We ran vdW-DF-cx on CrCdF6 in R-3 and found that its theoretical band gap is 0.00 eV.
In the lab, Sc2S3 (Fddd) shows a band gap of 2.8 eV. When scandium sesquisulfide (Sc2S3) in C2/m is calculated with r2SCAN, the theoretical band gap is 1.32 eV.
When Y4NO3 in Pm-3m is calculated with HSE06, the theoretical band gap is 0.00 eV.
When MgPbSrO2ICl in Cm is calculated with optB88-vdW, the theoretical band gap is 2.92 eV.
We ran DSH on BiRb2SbO4 in C2 and found that its theoretical band gap is 4.21 eV.
We ran r2SCAN on Sn2HfS4Se2 in P-3m1 and found that its theoretical band gap is 1.13 eV.
We ran LDA (VWN) on AcLaLi4K2As4 in C2/m and found that its theoretical band gap is 0.94 eV.
Measurements on AlAs (F-43m) find a band gap of 2.16 eV (298 K). We ran PBE0@PBE on zinc-blende aluminium arsenide and found that its theoretical band gap is 2.73 eV.